DFT results

## 4H-SiC (P63mc), C on Si's site next to S on C's site, 4H polytype, charge +1, spin 1/2, on the hexagonal site of C and the quasi-cubic site of Si, about Cs symmetry, nucleus: C with 4 Si at 1.88 to 1.90 Å, 4.38 Å from the atom with the most spin
HSE results
isotropic ¹³C hyperfine coupling a: 16.9 MHz
axial ¹³C hyperfine coupling b (A∥ = a + 2b): 1.49 MHz
net spin on the atom (in its Voronoi cell): 0.015 electrons
net s spin on the atom (in its PAW sphere): 0.003 electrons
net p spin on the atom (in its PAW sphere): 0.008 electrons